With PBE, we obtain for the neutral Zn vacancy (next to 1 S and 3 Se) in trigonal ordered ZnS0.5Se0.5 in P3m1, #156 (supercell of 36 atoms) an avg. 1NN radial relaxation around the defect (+ outward, − inward) of -0.121 Å and a max. displacement of host atoms of 0.147 Å.
Calculations on the neutral K vacancy (4-fold site) in tetragonal TaK3O8 in I-42m, #121 (supercell of 24 atoms) with r2SCAN yield an avg. 1NN radial relaxation around the defect (+ outward, − inward) of 0.014 Å and a max. displacement of host atoms of 0.103 Å.
Calculations on neutral Bi on the Sb site in monoclinic BiSbTe3 in C2/m, #12 (supercell of 30 atoms) with PBE+D3(BJ) yield an avg. 1NN radial relaxation around the defect (+ outward, − inward) of 0.055 Å and a max. displacement of host atoms of 0.076 Å.
With r2SCAN, we obtain for a neutral Fe vacancy in rhombohedral BiFeO3 in R3c (30-atom cell) an avg. 1NN radial relaxation around the defect (+ outward, − inward) of 0.192 Å and a max. displacement of host atoms of 0.269 Å.
Calculations on neutral Ga on the P site (site 2 of 3) in orthorhombic Ga2In3P3As2 in Imm2, #44 (supercell of 30 atoms) with LDA yield an avg. 1NN radial relaxation around the defect (+ outward, − inward) of 0.043 Å and a max. displacement of host atoms of 0.072 Å.
With PBEsol, we obtain for a neutral Si vacancy (site 1 of 8) in Sn3GeSi8 in Cm (36-atom cell) an avg. 1NN radial relaxation around the defect (+ outward, − inward) of -0.384 Å and a max. displacement of host atoms of 1.188 Å.
With PBEsol, we obtain for neutral Al on the Ti site (next to 6 Al, 2 Ga and 4 Ti) in monoclinic Al5GaTi6 in C2/m, #12 (supercell of 36 atoms) an avg. 1NN radial relaxation around the defect (+ outward, − inward) of -0.009 Å and a max. displacement of host atoms of 0.073 Å.
With rVV10, we obtain for the neutral S vacancy (site 2 of 2) in orthorhombic GaNiS2Br2 in Pmm2, #25 (supercell of 24 atoms) an avg. 1NN radial relaxation around the defect (+ outward, − inward) of 0.163 Å and a max. displacement of host atoms of 0.287 Å.
Calculations on a neutral Al vacancy (next to 6 Al and 6 Co) in Co2Al5 in P63/mmc (28-atom cell) with PBEsol yield an avg. 1NN radial relaxation around the defect (+ outward, − inward) of -0.066 Å and a max. displacement of host atoms of 0.186 Å.
Calculations on a neutral Si vacancy (8-fold site) in Sr5Si3 in I4/mcm (32-atom cell) with PBEsol yield an avg. 1NN radial relaxation around the defect (+ outward, − inward) of 0.096 Å and a max. displacement of host atoms of 0.155 Å.
With PBE, we obtain for the neutral In vacancy (site 1 of 2) in bixbyite indium(III) oxide (supercell of 40 atoms) an avg. 1NN radial relaxation around the defect (+ outward, − inward) of 0.174 Å and a max. displacement of host atoms of 0.245 Å.
Calculations on neutral Sn on the Ge site (next to 3 Si) in monoclinic Sn2Si3C2Ge3 in Cm, #8 (supercell of 30 atoms) with LDA yield an avg. 1NN radial relaxation around the defect (+ outward, − inward) of 0.151 Å and a max. displacement of host atoms of 0.151 Å.